[DFT-r2SCAN] tetragonal Nd₂Re₃Si₅ (P4/mnc, No. 128): ε1 at 633 nm = 8.2, ε2 at 633 nm = 16